DFT results

According to r2SCAN+SOC, Ta_Nb in Hf2NbSb in P4/mmm (1 out of 8) has an average DOS within approximately ±0.4 eV of the Fermi level of 0.624 states/eV per atom.

According to PET-OMAD-S (machine-learned potential), Ca3Pd2Ga3Ge in P-62m has an elastic stiffness constant C44 of 36.18 GPa, an isotropic Poisson ratio (VRH) of 0.306, a polycrystalline longitudinal elastic wave velocity v_l of 4.176 km s⁻¹, a transverse sound velocity v_t of the polycrystalline aggregate of 2.208 km s⁻¹ and a Debye temperature from elastic wave velocities of 271.2 K.

According to optPBE-vdW, the YScAsTe (11-20) surface in R3m (4.0 Å thick film) has an average DOS within approximately ±0.2 eV of the Fermi level of 0.753 states/eV per atom.

At the MS0 level, B_C[0] (site 1 of 3) in BeB2C2 in Pmmn (relative to the pure elements, supercell of 40 atoms) (remark: doubtful: it includes the strain energy of another functional's geometry) shows a ΔE_f of 2.7 eV.

At the r²SCAN level, Mg6Zn2Se5STe2 in Fmm2 shows a mean atomic volume of 26 Å3/atom.

At the r²SCAN level, the Ta3Cu2Al3 (11-20) surface in P3m1 (10.9 Å thick film) shows an E_vac − E_F of 4.4 eV.

At the WC level, V substituting for Mo in Mo2Ga2C in P63/mmc (25% V) shows an average DOS within approximately ±0.4 eV of the Fermi level of 0.476 states/eV per atom.

At the r²SCAN level, Va_N[0] (site 6 of 6) in HfZr4TiN6 in P3m1 (36 atoms per supercell) shows an average outward breathing displacement of the defect's nearest neighbours of 0.047 angstrom and a greatest distance moved by any host atom of 0.060 angstrom.

At the BEEF-vdW level, Co_Ni (site 5 of 5) in PtNi12Sb3 in P4/mmm (with 4.17% cobalt) shows an average DOS within approximately ±0.4 eV of the Fermi level of 1.144 states/eV per atom, an electron spin polarization in an energy window around E_F of -12.27 %, a total spin magnetic moment of the cell of 2.62 Bohr magnetons and a maximum spin magnetic moment on a single atom of 0.323 Bohr magnetons.

At the r²SCAN level, Fe_Ir in TaIrNiZn in I-4m2 (1 out of 8) shows a ΔE_sub of 1.7 eV.

At the SevenNet-0 (machine-learned potential) level, Y8Bi2Te3S3 in C2/m shows a highest Gamma-point phonon wavenumber of the calculated cell of 272.9 1/cm and a ΔH_mix relative to Y4BiTe3 (Cmmm) and Y4BiS3 (Cmmm) of 52.80 meV/atom.

At the HSE03 level, InGa2AlO6 in R-3 shows a calculated direct band gap of 4.436 eV and a harmonic mean of the directional hole effective masses of 1.732 m₀.

According to GW (G₀W₀@r2SCAN), ZrGe5N8 in I-4 has a calculated maximum gap around the Fermi energy of 2.810 eV and a calculated HOMO-LUMO energy gap ΔE_HL of 2.810 eV.

According to GGA-PBEsol, the Ta5Ru (100) surface in C2/m (4.8 Å thick film) has an average DOS within approximately ±0.2 eV of the Fermi level of 1.098 states/eV per atom.

At the GGA-PBEsol level, the (010) surface of BaCaZnAs2 in Cmc21 (8.5 Å film) shows an E_surf of 0.7 J m-2.

At the BLYP level, a thin (110)-oriented layer of TiRh8 (approximately 11 Å thick, {100} in cubic notation, with ruthenium replacing the outermost rhodium) shows an average DOS within approximately ±0.2 eV of the Fermi level of 1.379 states/eV per atom.